Calculated properties

## monoclinic HfO2(010) between TiN(001) electrodes with 3.7 more O per nm², added O atom (bonded to 2 Ti at 1.94 to 2.03 Å and 1 Hf at 1.99 Å; 1.7 Å into the monoclinic HfO2(010) from the electrode's outer plane) at interstitial O (1.7 Å into the monoclinic HfO2(010) from the electrode's outer plane) in a stack
PBEsol ΔSCF on r²SCAN geometries results
remark: atoms' shifts narrowly missed their lab check; one small model of the interface; includes a wider rearrangement of the stack; the oxide's binding energies are probably too high
O 1s CEBE (zero at E_F, scale calibrated to one measured line): 530.14 eV

## CHC(O)CHC(C)O + O → CC(O)CHC(C)O + OH reaction with all species adsorbed on Rh(211)
RPBE//rev-vdW-DF2 results
remark: not checked against measurements
reaction energy for separately adsorbed reactants and products: -0.77 eV

## the gas-phase dissociative electron attachment e⁻ + SeEtF → SeF + C2H5⁻
PBE0-D3(BJ)//ωB97X-D3(BJ) results
remark: not checked against measurements
thermodynamic threshold energy at 0 K: 3.04 eV

## 4H-SiC (#186), Ga_C defect, 4H polytype, hexagonal carbon site, q = +1, 2 unpaired spins
r2SCAN results
Ga off-centering distance d_off: 0.07 Å

## Ge (Fd-3m), in biaxial tension in (100), equal strains in the plane, free along its normal
r2SCAN results
ΔV/V_0 at 12% biaxial strain: 13.2 %
ΔV/V_0 at 14% biaxial strain: 13.9 %
ΔV/V_0 at 16% biaxial strain: 13.7 %
ΔV/V_0 at 17.3% biaxial strain: 13.3 %
ΔV/V_0 at 18% biaxial strain: 12.9 %
ΔV/V_0 at 19% biaxial strain: 11.0 %

## bare Ru(0001), N atom (in C2H6N; bonded to 2 C, and to 2 Ru of the surface) of the adsorbed product of the step SiMe3(NMe2) → SiMe3* + NMe2*, coverage 0.99 per nm²
r²SCAN on r²SCAN+rVV10 geometries results
remark: the product may have lower forms
Bader atomic charge q(N) in the electronic ground state: -1.08 e
Bader charge of N with the core hole (hole charge included): -1.13 e
Bader electron gain ΔN of the adsorbate in response to core ionization (overestimates the transferred charge): 0.71

## Cl/AlN(10-10) with 13.0 Cl atoms nm⁻² adsorbed on the originally clean surface, 0.93 nm^2 surface supercell
rev-vdW-DF2//r²SCAN+rVV10 results
remark: a rebuilt layer, which a real surface needn't reach
ΔV_vac relative to the unmodified surface, referenced to the bulk-like potential in the slab interior: 2.23 eV

## rutile SnO₂ (#136), Zr_Sn defect, direction-averaged, at a neutral defect density of 1e20 cm^-3
r²SCAN + T-matrix and Boltzmann transport results
remark: this method missed its lab check
lattice thermal conductivity κ_L at 300 K for a boundary mean free path of 20 nm: 11.6 W/m·K
lattice thermal conductivity κ_L at 300 K for a boundary mean free path of 100 nm: 22.1 W/m·K
lattice thermal conductivity κ_L at 300 K for a boundary mean free path of 1000 nm: 34.9 W/m·K

## gas-phase ion-pair formation e⁻ + C5Me5H → C10H15⁺ (SMILES [CH2]C1=C(C)C(C)C(C)=C1C) + H⁻ + e⁻, parent molecule: pentamethylcyclopentadiene
PBE0-D3(BJ)//ωB97X-D3(BJ) results
remark: not checked against measurements
thermodynamic threshold energy at 0 K: 9.58 eV

## gaseous CHBr3⁺, doublet, rearranged, cation of: tribromomethane
ωB97X-D3(BJ) results
zero point energy (ZPE): 0.497 eV
smallest harmonic wavenumber: 149 cm-1
highest harmonic vibrational frequency: 3214 cm-1

## alpha-quartz SiO₂ (#154), nearest-neighbor Hᵢ–Fᵢ pair, charge 0, atom: Si with 3 O at 1.60 to 1.62 Å and 1 F at 1.62 Å, 1.6 Å from the defect
r2SCAN results
ground-state q_Bader(Si): 3.24 e
change in Si Bader charge relative to the perfect crystal: 0.01 e

## monoclinic ZrO₂, Si_O defect, 4e site, 3 Zr + 1 O neighbors, mean distance 2.21 Å
HSE06 results
remark: the host's gap may be too narrow
(+2/+4) charge transition level above the VBM: 3.43 eV
(+2/+4) charge transition level below the CBM: 1.84 eV
(0/+2) charge transition level above the VBM: 4.35 eV
(0/+2) charge transition level below the CBM: 0.92 eV
(-2/0) charge transition level above the VBM: 4.63 eV
(-2/0) charge transition level below the CBM: 0.63 eV

## ZnInGaO₄ (#160), Tiᵢ defect
r2SCAN results
remark: the spin is unsure; a lower state may be missing
unpaired electron count at charge +3: 1

## CH₃OH(a) → CH₃O(a) + H(a) on the Si-terminated (111) face of NiSi₂
harmonic transition-state theory on rev-vdW-DF2 results
remark: this method missed its lab check on barriers
log10 k_f(200 °C) in s⁻¹: 10.1
log10 k_f(300 °C) in s⁻¹: 10.5
log10 k_f(400 °C) in s⁻¹: 10.9
log10 of the reverse reaction rate per site in s⁻¹ at unit coverages and 300 °C: 0.1
log10 of the reactive uptake coefficient per gas-surface collision at T = 300 °C: -1.8

## gaseous Sn(iPr)(NMe2)2, name: bis(dimethylamido)(isopropyl)tin
r²SCAN-D4//ωB97X-D3(BJ) results
remark: not checked against measurements
vertical ionization potential: 6.28 eV
adiabatic IE: 6.10 eV
vertical electron affinity: 1.14 eV
EA (adiabatic): 1.85 eV
VDE of the anion: 2.06 eV

## reaction Ta(CF₃)F₄(g) + e⁻ → Ta(CF₃)F₃(g) + F⁻(g)
B2GP-PLYP-D3(BJ)//ωB97X-D3(BJ) results
remark: not checked against measurements
thermodynamic threshold energy at 0 K: 2.63 eV